Simulation summary

formula  symmetry  system  method  remark  result
Hf3NbC2N2  R-3m  -  r2SCAN  doubtful: the k-mesh, or the interpolation on it, may be too coarse  near-Fermi-level density of states (DOS, window half-width ≈ 0.2 eV) 0.275 states/eV per atom
BaSnBi2  Cmcm  -  PBEsol  -  near-Fermi-level density of states (DOS, window half-width ≈ 0.2 eV) 0.456 states/eV per atom
Pd3IrGe4  C2/m  on the lattice of Co3IrGe4  AM05  -  near-Fermi-level density of states (DOS, window half-width ≈ 0.2 eV) 0.320 states/eV per atom
HfV2SiC4  P3m1  at 8 GPa  r2SCAN  -  near-Fermi-level density of states (DOS, window half-width ≈ 0.2 eV) 0.574 states/eV per atom
TiTaFeCo  F-43m  -2% biaxial strain in the (001) plane  r2SCAN  -  near-Fermi-level density of states (DOS, window half-width ≈ 0.2 eV) 0.609 states/eV per atom; average electron speed at the Fermi level 3.383 10⁵ m/s; spin polarization around the Fermi energy 61.53 %; maximum local spin moment 1.373 μB; orbital moment m_orb of the most strongly magnetic element 0.062 μB; strain energy 11.35 meV/atom
MnAl2  P4/mmm  -  PBEsol  -  near-Fermi-level density of states (DOS, window half-width ≈ 0.2 eV) 0.548 states/eV per atom; average electron speed at the Fermi level 3.812 10⁵ m/s; spin polarization around the Fermi energy -5.42 %; arithmetic mean of the Voigt and Reuss shear moduli 77.77 GPa; Hill-averaged Young's modulus 188.6 GPa; second-order elastic constant C11 244.4 GPa
V2CrMo  P4/mmm  -  r2SCAN  -  near-Fermi-level density of states (DOS, window half-width ≈ 0.2 eV) 0.868 states/eV per atom; average electron speed at the Fermi level 5.009 10⁵ m/s; arithmetic mean of the Voigt and Reuss shear moduli 56.46 GPa; Hill-averaged Young's modulus 156.7 GPa; second-order elastic constant C11 306.4 GPa; second-order elastic constant C12 235.4 GPa
Na2CuSbS4  Amm2  -3% biaxial strain in the (001) plane  vdW-DF2  doubtful  near-Fermi-level density of states (DOS, window half-width ≈ 0.2 eV) 0.685 states/eV per atom
Zr2VSb  P4/mmm  on the lattice of Zr2NbSb  BLYP  -  near-Fermi-level density of states (DOS, window half-width ≈ 0.2 eV) 0.857 states/eV per atom; average electron speed at the Fermi level 2.855 10⁵ m/s
Ca2Ir4ZnSn3  P-4m2  -  r2SCAN+rVV10  -  near-Fermi-level density of states (DOS, window half-width ≈ 0.2 eV) 0.387 states/eV per atom
CoPtNiSi3  Pmm2  +0.5% biaxial strain in the (100) plane  LDA  -  near-Fermi-level density of states (DOS, window half-width ≈ 0.2 eV) 0.547 states/eV per atom
tantalum(IV) sulfide  R-3m  -3% uniaxial strain along [11-20], other dimensions held  r2SCAN+rVV10  -  near-Fermi-level density of states (DOS, window half-width ≈ 0.2 eV) 0.461 states/eV per atom; average electron speed at the Fermi level 5.682 10⁵ m/s
ordered WSi1.5Ge0.5  Amm2  -1.2% uniaxial strain along [100]  LAK  -  near-Fermi-level density of states (DOS, window half-width ≈ 0.2 eV) 0.073 states/eV per atom
U2Rh2Sn  P4/mbm  +1.5% biaxial strain in the (001) plane  PBEsol  doubtful: the average over energy may be far from the value at the Fermi level itself, and can even change the other way  near-Fermi-level density of states (DOS, window half-width ≈ 0.2 eV) 2.207 states/eV per atom
Mg2Pd6B  Fm-3m  +3% uniaxial strain along [110]  MS-PBEl  -  near-Fermi-level density of states (DOS, window half-width ≈ 0.2 eV) 0.398 states/eV per atom; strain energy 5.866 meV/atom; uniaxial stress σ (positive in tension) 4.108 GPa
IrCuC4  Cmmm  on the lattice of IrCuO4  HISS  -  near-Fermi-level density of states (DOS, window half-width ≈ 0.2 eV) 0.183 states/eV per atom